Simulation summary

## (110) 180° domain wall in tetragonal KNbO3, at -2% biaxial strain across the polar axis
r²SCAN results
remark: the same calculation in r2SCAN+rVV10 missed its lab check
domain wall width 2ξ from a tanh fit: 2.9 Å

## 180° (10-10) wall in R3c-structured LiTaO3, the X wall, at -2% biaxial strain across the polar axis
r²SCAN results
domain wall width 2ξ from a tanh fit: 1.9 Å

## (100) 180° domain wall in tetragonal BaTiO3, at -1.5% biaxial strain across the polar axis
GGA-PBEsol results
remark: the same calculation in r2SCAN+rVV10 missed its lab check
domain wall width 2ξ from a tanh fit: 2.2 Å

## (100) 180° domain wall in tetragonal PbTiO3, held at its room-temperature lattice
r²SCAN results
remark: the same calculation in r2SCAN+rVV10 missed its lab check
domain wall width 2ξ from a tanh fit: 3.6 Å

## 180° (10-10) wall in R3c-structured LiNbO3, the X wall, at -1% biaxial strain across the polar axis
GGA-PBEsol results
domain wall width 2ξ from a tanh fit: 2.0 Å